Computed values

[r2SCAN] Ba₂DyCu₂CoO₇ (Pmmm, no. 47): formation energy from the elements = -2.2 eV atom⁻¹
[TASK] MgScAlO4 (R3m): excess of the minimum direct energy gap over E_g (DFT, TASK functional) = 0.28 eV
[HSE06] ordered AgBTe₀.₅S₁.₅ (C2, no. 5): theoretical bandgap energy = 2.0 eV
[r2SCAN] CaPd₄Au₃ (Pmma, no. 51) (remark: −0.42 eV and −0.96 eV on other faces): r2SCAN E_ad(OH) = -0.73 eV
[the study of doping limits (r2SCAN+rVV10, against HSE06's band edges)] ordered Hg₀.₂₅Cd₀.₇₅Se (Pmn2₁, no. 31): CBM energy minus n-type Fermi-level pinning energy = -0.526 eV
[r2SCAN+rVV10] C₆H₄SBr₂ (P2₁/c, no. 14): volumetric mass density = 2.46 g/cm³, energy relative to competing phases = 248 meV/atom, cohesive energy per atom = 4.63 eV atom⁻¹
[r2SCAN] Zr₂BeAs(101̄) surface (P2₁/m, no. 11): work function Φ = 2.9 eV
[r2SCAN+D4] aluminum arsenide (AlAs): G = 45 GPa, tensile modulus = 114 GPa; vs observed: shear modulus 42.4 GPa, Young's modulus 116 GPa
[r2SCAN] Fe₈Ga (R3̄, no. 148) (remark: 33% if the elements aren't told apart): surface area fraction of the dominant form on the equilibrium crystal shape = 17 %
[r2SCAN] AgBiCl₄ (C2/c, no. 15): cell volume per atom = 32 Å3/atom
[r2SCAN] HfWSi (Pnma, no. 62): G = 119 GPa, tensile modulus = 301 GPa
[r2SCAN+rVV10] Y₁₀Tl₃Sb₃ (P6̄2m, no. 189) (remark: the magnetic order is undecided): net magnetic moment μ = 0.1 μB/atom
[r2SCAN+rVV10] MgAg3Sn (R-3m): formation energy from the elements = 0.0 eV atom⁻¹
[r2SCAN] SnSbSe₂Cl (Pnma, no. 62): clamped-ion permittivity ε_∞ computed with the r2SCAN functional = 8.13
[r2SCAN+rVV10] Li2Mg3Si2 (R3m): cell volume per atom = 18 Å3/atom
[r2SCAN] NaBa4Ga2B8O18Br3 (P42nm): clamped-ion permittivity ε_∞ computed with the r2SCAN functional = 2.96
[r2SCAN] Er₃OS₂F₃ (Cc, no. 9): volumetric mass density = 7.88 g/cm³, energy relative to competing phases = 42 meV/atom
[r2SCAN+rVV10] LaScSi₃(111) surface (Cmcm, no. 63): work function Φ = 3.7 eV
[r2SCAN+rVV10] Y₂SiSe (R3̄m, no. 166): net magnetic moment μ = 0.0 μB/atom
[r2SCAN+rVV10] In₃₂BP₃₁ (P4̄3m, no. 215): theoretical bandgap energy = 0.0 eV
[HSE06] Pb₁₆Zr₁₅MoO₄₈ (P1, no. 1): theoretical bandgap energy = 2.0 eV
[PBE0] Sr₇Mg₁₆HgO₂₄ (Fmmm, no. 69), NSP calculation: formation energy from the elements = -2.6 eV atom⁻¹
[r2SCAN] Sc₈N₇ (Fm3̄m, no. 225): formation energy from the elements = -2.0 eV atom⁻¹
[HSE06] SrPrScO₄ (P2₁2₁2₁, no. 19): volumetric mass density = 5.43 g/cm³, energy relative to competing phases = 22 meV/atom
[r2SCAN] CuNiSe₂ (P1̄, no. 2): formation energy from the elements = -0.3 eV atom⁻¹
[r2SCAN] La₂Bi₂Ti₃O₁₂ (Aea2, no. 41): net magnetic moment μ = 0.0 μB/atom
[r2SCAN] LiSbTeO6 (R3): net magnetic moment μ = 0.0 μB/atom
[r2SCAN+rVV10] MgPdIn₃ (I4mm, no. 107): cell volume per atom = 21 Å3/atom
[r2SCAN] AgAlCr₄Te₈ (F4̄3m, no. 216) (remark: the magnetic order is undecided): maximum local magnetic moment = 3.17 Bohr magnetons, net magnetization = 0.37 T, energy of the lowest non-ferromagnetic order relative to the ferromagnetic state = 0.0 meV per magnetic atom
[r2SCAN+D4] AsSe₂(203̄) surface (C2, no. 5): specific surface energy = 0.5 J/m^2
[r2SCAN+rVV10] Sc5Te6 (C2/m): theoretical bandgap energy = 0.0 eV
[r2SCAN] NaPt₄Si₄ (I422, no. 97): formation energy from the elements = -0.7 eV atom⁻¹